Within transition-state theory on r2SCAN+rVV10, the reaction SiH2Cl* → SiHCl* + H* (decomposition of an adsorbed fragment; the group's H moves to a surface Si atom that is two bonds from its site, and its Si atom bonds to a surface Si atom that is bonded to its site) at two neighbouring rebonded atoms at a step's foot (Si-SiH2Cl and Si-Cl) on (001)-oriented silicon with an otherwise bare 2×1 surface and rebonded SB step edges (4.73 nm² cell) (remark: this method missed its lab check on barriers; a bare dimer is flat rather than buckled in some state; the steps were kept buckled, though a level form with spins is lower in some methods) is found to have a log10 of the rate coefficient for crossing the barrier, in s⁻¹, at 400 °C of 8.1, a log10 of the rate coefficient for crossing the barrier, in s⁻¹, at 600 °C of 9.2, a log10 of the rate coefficient for crossing the barrier, in s⁻¹, at 800 °C of 9.9 and a log10 of the rate coefficient for crossing the barrier, in s⁻¹, at 1000 °C of 10.4.